formula; case; theory; remark; ΔEB(Hf 4f7/2) relative to the substrate line [eV]
bare (-111) surface of monoclinic HfO2; "surface Hf atom (bonded to 6 O, and to F of the adsorbate; 1.1 Å below the adsorbate-free surface's top heavy atom) beside intact adsorbed CF4, coverage = 0.76/nm2"; HSE06 ΔSCF on r²SCAN+rVV10 geometries; "its lab check passed, but had no case like this; less sure for a transition metal in a compound"; 0.33